Computed values

According to r²SCAN, ZrAu4Al3 (space group R-3m) has an elastic constant (C11) of 225 GPa, an elastic constant (C12) of 121 GPa, an elastic constant (C13) of 111 GPa, an elastic constant (C33) of 145 GPa, an elastic constant (C44) of 21.4 GPa and an elastic constant (C14) of -25.9 GPa.
In the lab, Rh2O3 (Pbca) shows a density of 8.19 g/cm³ (III, orthorhombic, X-ray density, metastable at room temperature, X-ray diffraction). According to r²SCAN, beta-rhodium(III) oxide has an energy above hull of 0.0 meV/atom, a cohesive energy of 4.77 eV/atom and a density of 8.13 g/cm³.
According to r²SCAN, Mg2Pd5Bi (space group Pbam) has an absorption of a small sphere in water (400 to 700 nm) of 19 μm²/μm³ and an absorption of a small sphere in water (700 to 1350 nm) of 4.4 μm²/μm³.
According to r²SCAN+rVV10 shifted to the HSE06 gap, CsMgAsS₃ (space group No. 11) has a refractive index at long wavelengths of 2.49, an electronic permittivity of 6.22, a refractive index at 589 nm of 2.80, a birefringence at long wavelengths of 0.509, a birefringence at 589 nm of 0.825 and an onset of direct absorption at 1 per μm of 2.46 eV.
At the r²SCAN level, HgCrPoO6 (space group C2/c) (remark: One compound that might be among its lowest competing phases, Hg3CrPo2O8 (structure by analogy, space group P2_1/c, with 56 atoms in its primitive cell), went uncalculated, so the energy above the hull may be too low) shows an energy above hull of 153 meV/atom.
According to r²SCAN, La₃PdC (space group No. 12) has a states at the Fermi level of 0.85 per eV per atom.
At the r²SCAN level, NaInMo₂O₈ (space group No. 2) shows an elastic constant (C45) of -3.6 GPa, an elastic constant (C46) of 0.6 GPa and an elastic constant (C56) of 0.3 GPa.
At the r²SCAN level, YNi₂Sn₂ (space group No. 129) shows a mean Bader charge (Y) of 1.73 e, a mean Bader charge (Ni) of -0.68 e and a mean Bader charge (Sn) of -0.19 e.
At the r²SCAN level, ScMgZn6 (space group Amm2) shows a mean Bader basin volume (Sc) of 11.7 Å³, a mean Bader basin volume (Mg) of 6.2 Å³ and a mean Bader basin volume (Zn) of 18.3 Å³.
According to r²SCAN, KF·4H₂O (space group No. 14) has a r2SCAN gap without the coupling of 5.94 eV.
At the r²SCAN level, LaPd₂P₂ (space group No. 139) shows a states at the Fermi level of 0.29 per eV per atom.
According to r²SCAN, Cu₇Ag (space group No. 12) has a permittivity at 633 nm (ε1) of -11 and a permittivity at 633 nm (ε2) of 7.6.